Calculated properties

optB88-vdW gives AlAgS2 (space group Pna21, #33) (+3% uniaxial strain along [001], other dimensions held) an electron effective mass of 0.22 m_0.
vdW-DF3-opt2 gives CH4N2O (space group P21212) (at 0.5 GPa) an electron effective mass of 1.12 m_0.
r2SCAN+D3(BJ) predicts that C14H8Se2 (space group P21/c) has an electron effective mass of 2.16 m_0.
rVV10 gives Xe (space group P63/mmc, #194) an electron effective mass of 0.35 m_0.